{"compound": "triclinic RuBi₂₄Sb₇S₄₈(11̄1) slab", "space_group": "P1, #1", "method": "r2SCAN+rVV10", "remark": "may be polar", "E_surf [J m-2]": 0.45}
{"compound": "monoclinic V₃Sb₄", "space_group": "C2/m, #12", "method": "GGA-PBEsol", "crystallographic density D_x [g/cm^3]": 7.68, "E_hull (compound itself excluded from the hull) [meV atom⁻¹]": 45, "DOS at the Fermi level [per eV per atom]": 0.47}
{"compound": "rock-salt ZrN", "space_group": "Fm-3m", "measured": "work function 3.9 eV", "method": "PBEsol, for its lowest face", "γ_s [J m-2]": 1.63, "Φ [eV]": 2.33}
{"compound": "Mg3Ag2", "space_group": "R-3m", "system": "(10-17) surface", "method": "r²SCAN", "work function [eV]": 3.90}
{"compound": "orthorhombic Zn₃LaAs₃", "space_group": "Pnma, #62", "method": "r²SCAN", "shear modulus [GPa]": 40, "Young's modulus (Y) [GPa]": 101}
{"compound": "cubic Mg₃Sc", "space_group": "Fm3̄m, #225", "method": "r²SCAN", "heat of formation [eV atom⁻¹]": -0.03}
{"compound": "tetragonal La₅Si₃", "space_group": "I4/mcm, #140", "method": "r²SCAN", "formation energy of the most stable exchange antisite pair [eV]": 2.84}
{"compound": "orthorhombic CdAsP", "space_group": "Pna2₁, #33", "method": "HSE06 with spin-orbit coupling where it matters, at 300 K", "density of states effective mass of holes calculated with the HSE06 hybrid functional [m_0]": 2.82}